Calculated properties

| compound | symmetry | system | theory | result | measured |
|---|---|---|---|---|---|
| Cu₄NiCo₃ | C2 | - | MACE-MPA-0 (machine-learned potential) | mean atomic volume 11 Å³ per atom | - |
| GaB₃N₃P | Pmm2 | - | PET-OMat-S+D3(BJ) (machine-learned potential) | bulk modulus 108 GPa | - |
| TaWS₃Te | - | two-dimensional (2D) nanosheet | GGA-PBEsol | density of states N(E) averaged over approximately E_F ± 0.2 eV 0.491 states/eV per atom | - |
| MoTiCrN₃ | P3m1 | - | PET-OMat-S (machine-learned potential) | shear modulus (VRH average) 89.99 GPa; E_Hill 241.4 GPa; second-order elastic constant C11 386.4 GPa; second-order elastic constant C12 155.3 GPa; second-order elastic constant C13 212.1 GPa; second-order elastic constant C33 349.4 GPa | - |
| MgSrTe₂ | P4/mmm | - | AM05 | frequency of the lowest Γ-point optical mode (negative values denote imaginary frequencies) -52.88 1/cm | - |
| tetragonal rutile SnO₂ | - | +2% (001) biaxial strain | GW (G0W0@PBE) | calculated energy gap 2.3 eV | unstrained SnO2 (tetragonal, P42/mnm): band gap 3.6 eV |
| CuNaCl₂ | Amm2 | - | PET-OMAD-S (machine-learned potential) | mean atomic volume 19 Å³ per atom | - |
| rock-salt AgI | - | - | GGA-PBE | calculated density 6.687 g cm⁻³; mean nearest-neighbor separation 3.078 Å; a-axis lattice constant 6.155 Å; average nearest-neighbor distance at the 6-coordinate I site 3.078 Å | AgI (cubic): density 5.683 g/cm³ (303 K) |